{"compound": "MgO6TeZn2", "space_group": "#15", "system": "at 300 K", "method": "r2SCAN", "intragrain lattice thermal conductivity along a for a grain size of 100 nm [W/(m·K)]": 3.0, "intragranular κ_lat along the b axis (grain size 100 nm) [W/(m·K)]": 2.9, "c-axis κ_ph within one 100 nm crystallite [W/(m·K)]": 2.3}
{"compound": "CuSe3TlZr", "space_group": "#63", "system": "at 300 K", "method": "r2SCAN", "intragrain lattice thermal conductivity along a for a grain size of 100 nm [W/(m·K)]": 1.4, "intragranular κ_lat along the b axis (grain size 100 nm) [W/(m·K)]": 0.26, "c-axis κ_ph within one 100 nm crystallite [W/(m·K)]": 1.2}
{"compound": "lithium fluorosilicate", "space_group": "#150", "system": "at 300 K", "method": "r2SCAN", "intragrain lattice thermal conductivity along a for a grain size of 100 nm [W/(m·K)]": 2.5, "intragranular κ_lat along the b axis (grain size 100 nm) [W/(m·K)]": 2.5, "c-axis κ_ph within one 100 nm crystallite [W/(m·K)]": 2.4}
{"compound": "Zn3Al2Te6", "space_group": "R3", "system": "at 600 K", "method": "r2SCAN+rVV10", "intragrain lattice thermal conductivity along a for a grain size of 100 nm [W/(m·K)]": 1.4, "intragranular κ_lat along the b axis (grain size 100 nm) [W/(m·K)]": 1.4, "c-axis κ_ph within one 100 nm crystallite [W/(m·K)]": 1.4}
{"compound": "beta-NaFeO2-type lithium gallium sulfide", "system": "at 600 K", "method": "r2SCAN", "intragrain lattice thermal conductivity along a for a grain size of 100 nm [W/(m·K)]": 3.4, "intragranular κ_lat along the b axis (grain size 100 nm) [W/(m·K)]": 3.0, "c-axis κ_ph within one 100 nm crystallite [W/(m·K)]": 3.8}
{"compound": "DyAl3(BO3)4", "space_group": "R32", "system": "at 300 K", "method": "r2SCAN", "intragrain lattice thermal conductivity along a for a grain size of 100 nm [W/(m·K)]": 7.6, "intragranular κ_lat along the b axis (grain size 100 nm) [W/(m·K)]": 7.6, "c-axis κ_ph within one 100 nm crystallite [W/(m·K)]": 7.4}
{"compound": "As2CdK4", "space_group": "#166", "system": "at 300 K", "method": "r2SCAN+rVV10", "intragrain lattice thermal conductivity along a for a grain size of 100 nm [W/(m·K)]": 1.0, "intragranular κ_lat along the b axis (grain size 100 nm) [W/(m·K)]": 1.0, "c-axis κ_ph within one 100 nm crystallite [W/(m·K)]": 0.83}
{"compound": "In(TeO3)Cl", "space_group": "P21/c", "system": "at 300 K", "method": "r2SCAN+rVV10", "intragrain lattice thermal conductivity along a for a grain size of 100 nm [W/(m·K)]": 1.0, "intragranular κ_lat along the b axis (grain size 100 nm) [W/(m·K)]": 3.4, "c-axis κ_ph within one 100 nm crystallite [W/(m·K)]": 3.9}
{"compound": "MgSi(BO3)2", "space_group": "R-3", "system": "at 300 K", "method": "r2SCAN", "intragrain lattice thermal conductivity along a for a grain size of 100 nm [W/(m·K)]": 20, "intragranular κ_lat along the b axis (grain size 100 nm) [W/(m·K)]": 20, "c-axis κ_ph within one 100 nm crystallite [W/(m·K)]": 10}
{"compound": "S3TeTl2", "space_group": "#62", "system": "at 300 K", "method": "r2SCAN+rVV10", "intragrain lattice thermal conductivity along a for a grain size of 100 nm [W/(m·K)]": 0.51, "intragranular κ_lat along the b axis (grain size 100 nm) [W/(m·K)]": 0.48, "c-axis κ_ph within one 100 nm crystallite [W/(m·K)]": 0.56}
{"compound": "Ba2Mg2CuP3", "space_group": "P63/mmc", "system": "at 600 K", "method": "r2SCAN", "intragrain lattice thermal conductivity along a for a grain size of 100 nm [W/(m·K)]": 1.4, "intragranular κ_lat along the b axis (grain size 100 nm) [W/(m·K)]": 1.4, "c-axis κ_ph within one 100 nm crystallite [W/(m·K)]": 0.72}
{"compound": "P3ScSr3", "space_group": "#62", "system": "at 600 K", "method": "r2SCAN+rVV10", "intragrain lattice thermal conductivity along a for a grain size of 100 nm [W/(m·K)]": 0.72, "intragranular κ_lat along the b axis (grain size 100 nm) [W/(m·K)]": 1.4, "c-axis κ_ph within one 100 nm crystallite [W/(m·K)]": 0.93}
{"compound": "MgCdSe2", "space_group": "Pc", "system": "at 300 K", "method": "r2SCAN+rVV10", "intragrain lattice thermal conductivity along a for a grain size of 100 nm [W/(m·K)]": 2.8, "intragranular κ_lat along the b axis (grain size 100 nm) [W/(m·K)]": 1.4, "c-axis κ_ph within one 100 nm crystallite [W/(m·K)]": 1.8}
{"compound": "B2Cu2S3Se", "space_group": "#5", "system": "at 300 K", "method": "r2SCAN", "intragrain lattice thermal conductivity along a for a grain size of 100 nm [W/(m·K)]": 3.9, "intragranular κ_lat along the b axis (grain size 100 nm) [W/(m·K)]": 3.5, "c-axis κ_ph within one 100 nm crystallite [W/(m·K)]": 3.8}
{"compound": "scheelite-type silver pertechnetate", "system": "at 300 K", "method": "r2SCAN", "intragrain lattice thermal conductivity along a for a grain size of 100 nm [W/(m·K)]": 0.93, "intragranular κ_lat along the b axis (grain size 100 nm) [W/(m·K)]": 0.93, "c-axis κ_ph within one 100 nm crystallite [W/(m·K)]": 0.80}
{"compound": "double perovskite NiO6RuY2", "system": "at 600 K", "method": "r2SCAN+U", "intragrain lattice thermal conductivity along a for a grain size of 100 nm [W/(m·K)]": 2.5, "intragranular κ_lat along the b axis (grain size 100 nm) [W/(m·K)]": 2.9, "c-axis κ_ph within one 100 nm crystallite [W/(m·K)]": 2.8}
{"compound": "β-Y2NCl3", "space_group": "C2/m", "system": "at 300 K", "method": "r2SCAN", "intragrain lattice thermal conductivity along a for a grain size of 100 nm [W/(m·K)]": 0.88, "intragranular κ_lat along the b axis (grain size 100 nm) [W/(m·K)]": 5.6, "c-axis κ_ph within one 100 nm crystallite [W/(m·K)]": 1.5}
{"compound": "O6Sn5", "space_group": "#14", "system": "at 300 K", "method": "r2SCAN+rVV10", "intragrain lattice thermal conductivity along a for a grain size of 100 nm [W/(m·K)]": 0.77, "intragranular κ_lat along the b axis (grain size 100 nm) [W/(m·K)]": 3.2, "c-axis κ_ph within one 100 nm crystallite [W/(m·K)]": 4.2}
{"compound": "AlCu2InSSe3", "space_group": "#1", "system": "at 300 K", "method": "r2SCAN", "intragrain lattice thermal conductivity along a for a grain size of 100 nm [W/(m·K)]": 2.1, "intragranular κ_lat along the b axis (grain size 100 nm) [W/(m·K)]": 2.0, "c-axis κ_ph within one 100 nm crystallite [W/(m·K)]": 2.0}
{"compound": "BiCa2MnO6", "space_group": "#36", "system": "at 300 K", "method": "r2SCAN+U", "intragrain lattice thermal conductivity along a for a grain size of 100 nm [W/(m·K)]": 1.4, "intragranular κ_lat along the b axis (grain size 100 nm) [W/(m·K)]": 0.88, "c-axis κ_ph within one 100 nm crystallite [W/(m·K)]": 2.2}
{"compound": "Ca3IrO6", "space_group": "#14", "system": "at 300 K", "method": "r2SCAN", "intragrain lattice thermal conductivity along a for a grain size of 100 nm [W/(m·K)]": 2.2, "intragranular κ_lat along the b axis (grain size 100 nm) [W/(m·K)]": 2.4, "c-axis κ_ph within one 100 nm crystallite [W/(m·K)]": 2.5}
{"compound": "AsLa2O2PPd2", "space_group": "#99", "system": "at 300 K", "method": "r2SCAN", "remark": "metallic, and in good metals electrons carry most of the heat; the lattice part leaves out scattering by electrons, so may be too high", "intragrain lattice thermal conductivity along a for a grain size of 100 nm [W/(m·K)]": 3.4, "intragranular κ_lat along the b axis (grain size 100 nm) [W/(m·K)]": 3.4, "c-axis κ_ph within one 100 nm crystallite [W/(m·K)]": 0.88}
{"compound": "ClNa3O4W", "space_group": "#129", "system": "at 300 K", "method": "r2SCAN", "intragrain lattice thermal conductivity along a for a grain size of 100 nm [W/(m·K)]": 1.1, "intragranular κ_lat along the b axis (grain size 100 nm) [W/(m·K)]": 1.1, "c-axis κ_ph within one 100 nm crystallite [W/(m·K)]": 0.86}
{"compound": "SrRuSbO6", "space_group": "P312", "system": "at 600 K", "method": "r2SCAN", "intragrain lattice thermal conductivity along a for a grain size of 100 nm [W/(m·K)]": 3.9, "intragranular κ_lat along the b axis (grain size 100 nm) [W/(m·K)]": 3.9, "c-axis κ_ph within one 100 nm crystallite [W/(m·K)]": 1.7}
{"compound": "Ba6PtS5", "space_group": "#12", "system": "at 600 K", "method": "r2SCAN+rVV10", "intragrain lattice thermal conductivity along a for a grain size of 100 nm [W/(m·K)]": 1.2, "intragranular κ_lat along the b axis (grain size 100 nm) [W/(m·K)]": 1.1, "c-axis κ_ph within one 100 nm crystallite [W/(m·K)]": 1.2}
{"compound": "Ca2N5NbW", "space_group": "#36", "system": "at 300 K", "method": "r2SCAN", "intragrain lattice thermal conductivity along a for a grain size of 100 nm [W/(m·K)]": 7.2, "intragranular κ_lat along the b axis (grain size 100 nm) [W/(m·K)]": 1.7, "c-axis κ_ph within one 100 nm crystallite [W/(m·K)]": 2.1}
{"compound": "CrSi2", "space_group": "Fddd", "system": "at 300 K", "method": "r2SCAN", "intragrain lattice thermal conductivity along a for a grain size of 100 nm [W/(m·K)]": 20, "intragranular κ_lat along the b axis (grain size 100 nm) [W/(m·K)]": 16, "c-axis κ_ph within one 100 nm crystallite [W/(m·K)]": 21}
{"compound": "MgSe3Zr", "space_group": "#11", "system": "at 600 K", "method": "r2SCAN+rVV10", "intragrain lattice thermal conductivity along a for a grain size of 100 nm [W/(m·K)]": 0.69, "intragranular κ_lat along the b axis (grain size 100 nm) [W/(m·K)]": 1.5, "c-axis κ_ph within one 100 nm crystallite [W/(m·K)]": 0.96}
{"compound": "BaFTe2Y", "space_group": "#123", "system": "at 300 K", "method": "r2SCAN+rVV10", "intragrain lattice thermal conductivity along a for a grain size of 100 nm [W/(m·K)]": 2.0, "intragranular κ_lat along the b axis (grain size 100 nm) [W/(m·K)]": 2.0, "c-axis κ_ph within one 100 nm crystallite [W/(m·K)]": 4.2}
{"compound": "AlCrSe3", "space_group": "Pnma", "system": "at 300 K", "method": "r2SCAN", "intragrain lattice thermal conductivity along a for a grain size of 100 nm [W/(m·K)]": 2.2, "intragranular κ_lat along the b axis (grain size 100 nm) [W/(m·K)]": 13, "c-axis κ_ph within one 100 nm crystallite [W/(m·K)]": 2.4}
{"compound": "AlCaLiN2", "space_group": "#14", "system": "at 600 K", "method": "r2SCAN", "intragrain lattice thermal conductivity along a for a grain size of 100 nm [W/(m·K)]": 3.6, "intragranular κ_lat along the b axis (grain size 100 nm) [W/(m·K)]": 3.9, "c-axis κ_ph within one 100 nm crystallite [W/(m·K)]": 4.1}
{"compound": "calcium fluorovanadate", "space_group": "#2", "system": "at 300 K", "method": "r2SCAN", "intragrain lattice thermal conductivity along a for a grain size of 100 nm [W/(m·K)]": 1.1, "intragranular κ_lat along the b axis (grain size 100 nm) [W/(m·K)]": 1.1, "c-axis κ_ph within one 100 nm crystallite [W/(m·K)]": 1.1}